{"compound": "InAlB₂P₄", "space_group": "I4̄2m", "method": "MACE-MPA-0 (machine-learned potential)", "formation energy from the elements [eV per atom]": -0.09}
{"compound": "MgSnTe₂", "space_group": "P4/nmm", "method": "DFT-r2SCAN", "cell volume per atom [Å³ per atom]": 29.6}
{"compound": "ordered Sn₀.₅Ge₀.₅Se", "space_group": "C2/m", "system": "[0001] axis strained uniaxially by +2%", "method": "DFT-r2SCAN", "E(ε) − E(0) [meV/atom]": 1.972, "uniaxial normal stress (compression negative) [GPa]": 1.363}
{"compound": "O1-NiO₂", "system": "[0001] axis strained uniaxially by +3%", "method": "optB86b-vdW", "remark": "doubtful: it relaxed to a cell whose proportions differ from the given one's by over 8%", "hole effective mass mh* harmonically averaged over directions [m0]": 3.462, "E(ε) − E(0) [meV/atom]": 0.565, "uniaxial normal stress (compression negative) [GPa]": 1.038}
{"compound": "Mo₄ZrSTe₉", "space_group": "Cm", "method": "HISS", "calculated bandgap [eV]": 0.00}
{"compound": "Ti₂VSi₂", "space_group": "P4/mbm", "method": "PET-OMat-S (machine-learned potential)", "formation energy from the elements [eV per atom]": -0.71}
{"compound": "Co₄PtPd₂Ni₃", "space_group": "P4mm", "method": "DFT-r2SCAN", "cell volume per atom [Å³ per atom]": 12.2}
{"compound": "Mg₄Sb₂N", "space_group": "I4/mmm", "system": "cell parameters taken from Mg₄Bi₂N", "method": "DFT-PBEsol", "bulk elastic modulus [GPa]": 53}
{"compound": "V₃Ga", "space_group": "P6₃/mmc", "method": "r2SCAN+rVV10", "cell volume per atom [Å³ per atom]": 13.5}
{"compound": "CuNb", "space_group": "Pm3̄m", "method": "MACE-MPA-0 (machine-learned potential)", "cell volume per atom [Å³ per atom]": 15.2}
{"compound": "Ga2NSb", "space_group": "P3m1", "system": "+3% shear strain between [1-100] and [0001]", "method": "DFT (LDA)", "calculated bandgap [eV]": 0.00}
{"compound": "Ni₂MnFe", "space_group": "Pmm2", "method": "DFT-PBEsol", "calculated bandgap [eV]": 0.00}
{"compound": "Hf4Ga3Al", "space_group": "Pmm2", "method": "optB86b-vdW", "DOS near EF (about ±0.2 eV) [states/eV per atom]": 0.554}
{"compound": "C4H5F3O3", "space_group": "P-1", "system": "at 6 GPa", "method": "r2SCAN+D3(BJ)-ATM+SOC", "cell volume per atom [Å³ per atom]": 7.8}
{"compound": "Re₂Pt₂Se₅Te₃", "space_group": "P3m1", "method": "rVV10", "cell volume per atom [Å³ per atom]": 23.7}
{"compound": "BaSrPb2Se4", "space_group": "P2/m", "method": "DFT (LDA)", "formation energy from the elements [eV per atom]": -1.28}
{"compound": "Se₃Te₂", "space_group": "Cc", "method": "MGGAC", "hole effective mass mh* harmonically averaged over directions [m0]": 0.970}
{"compound": "MnFe", "space_group": "P4/mmm", "method": "r2SCAN+rVV10", "remark": "doubtful", "calculated bandgap [eV]": 0.00}
{"compound": "ordered Mg₁.₅Hg₀.₅Au", "space_group": "P4/mmm", "method": "DFT-PBEsol", "bulk elastic modulus [GPa]": 76}
{"compound": "PbS", "space_group": "Cmcm", "method": "rev-vdW-DF2", "remark": "doubtful", "electron effective mass m* [m0]": 0.17, "lab value": "PbS (halite, Fm-3m): electron mass 0.16 m_e (density-of-states)"}
{"compound": "Pb₃Cd₂S₄Se", "space_group": "R3m", "method": "PET-OMat-S (machine-learned potential)", "cell volume per atom [Å³ per atom]": 25.0}
{"compound": "Pb₂ZnSnSe₂S₂", "space_group": "Pm", "method": "DFT-r2SCAN", "remark": "doubtful: it includes the strain energy of another functional's geometry", "formation energy from the elements [eV per atom]": -0.55}
{"compound": "La₃Mg₄Lu", "space_group": "P4/mmm", "system": "(001) in-plane biaxial strain of +2.25%, no out-of-plane cell relaxation", "method": "DFT-HSE06", "calculated bandgap [eV]": 0.00}
{"compound": "Lu₃Si", "space_group": "Pm3̄m", "method": "mBEEF", "calculated bandgap [eV]": 0.00}